First-principles data

Q: What does DFT-r2SCAN give for the (001) surface of Cr9C7N2 in Immm?
A: The specific surface energy is 1.32 J/m2.

Q: What does HSE06 with spin-orbit coupling where it matters, at 300 K give for HgGa2Si6Se2 in #166?
A: The conduction-band DOS effective mass from HSE06 is 2.28 m_0.

Q: What does DFT-r2SCAN give for Sn4Sb(4 0 -1) in #12?
A: The specific surface energy is 0.33 J/m2.

Task: estimate the r2SCAN+rVV10 result for Cu2In2Te3S(2 0 -1) in #5.
Answer: specific surface energy 0.53 J/m2

Q: What does DFT-r2SCAN give for AgMn4O8 in #8?
A: The crystal density is 5.56 g cm⁻³, the energy relative to the most stable decomposition products is 13 meV/atom and the cohesive energy is 4.80 eV per atom.

Task: estimate the HSEsol result for Li2Bi2Nb2O9 in P-3c1.
Answer: theoretical E_gap 4.02 eV

Task: estimate the DFT-r2SCAN result for Fe3Co2Ir3 in #99.
Answer: maximum local magnetic moment 3.33 Bohr magnetons, saturation magnetization 1.85 T, magnitude of the spin polarisation of the Fermi-level density of states 51 % and FM stabilisation energy against the most favourable competing order 14 meV per magnetic atom

Q: What does DFT-r2SCAN give for ZrNiSn half-Heusler(3 3 1) (spin polarization neglected) (remark: may be polar)?
A: The specific surface energy is 2.08 J/m2.

Task: estimate the DFT-r2SCAN result for LuGaO3(11-20) in #185.
Answer: ionization potential (IP) 6.21 eV

Task: estimate the derived from AMSET without the carriers' screening of phonons (r2SCAN's bands fitted to HSE06's, with spin-orbit coupling), and from the phonons' Boltzmann equation (r2SCAN) result for Li3BaYMg2Sb4 in #156 (temperature: 300).
Answer: n-type zT_max at 600 K with κ_lat extrapolated from 300 K 0.67

Task: estimate the linear response in r2SCAN result for TiPt5Cd2 in #123.
Answer: e-ph coupling parameter λ from the r²SCAN meta-GGA 0.19

Task: estimate the DFT-r2SCAN result for DyYbMg4Cd2 in #115.
Answer: fully quasi-harmonic mean linear thermal expansivity at T = 300 K computed with r2SCAN 20.8 10⁻⁶/K, fraction of the positive contribution to thermal expansion canceled by modes with negative Grüneisen parameters at 300 K (r2SCAN) 0.00 % and Young's modulus × (r2SCAN average linear CTE at 300 K)² 25.8 J/(m³ K²)

Task: estimate the DFT-r2SCAN result for the (118) surface of Nb3W in Cmme.
Answer: E_vac − EF 4.61 eV

Q: What does DFT-r2SCAN give for Be3V2O8(0 1 0) in #5?
A: The specific surface energy is 0.62 J/m2.

Q: What does HSE06, on the structure from r2SCAN give for TiNbVO6 in P21?
A: The electronic part of the relative permittivity (εel) is 5.83.

Q: What does DFT-r2SCAN give for Ni3GaB(1 0 0) in #221 (spin polarization neglected)?
A: The E_vac − EF is 4.93 eV.